First-principles data

Sc3O2Se2 [C2/m]
functional: r2SCAN
position of the reflectivity dip: 610 nm
reflectivity at the dip wavelength: 11 %

SrPd3As [P4/nmm]
functional: r2SCAN
position of the reflectivity dip: 430 nm
reflectivity at the dip wavelength: 43 %

ZrAu4Zn3 [R-3m]
functional: r2SCAN
position of the reflectivity dip: 540 nm
reflectivity at the dip wavelength: 52 %

CrNiPt2 [P4/mmm]
functional: r2SCAN
position of the reflectivity dip: 630 nm
reflectivity at the dip wavelength: 54 %

HfTiRhIr [F-43m]
functional: r2SCAN
position of the reflectivity dip: 570 nm
reflectivity at the dip wavelength: 33 %

NiPtZn2 [Fm-3m]
functional: r2SCAN
position of the reflectivity dip: 610 nm
reflectivity at the dip wavelength: 48 %

AuAsTe [P-1]
functional: r2SCAN+rVV10
position of the reflectivity dip: 550 nm
reflectivity at the dip wavelength: 46 %

Ca5PdZn4 [P4/mmm]
functional: r2SCAN
position of the reflectivity dip: 480 nm
reflectivity at the dip wavelength: 47 %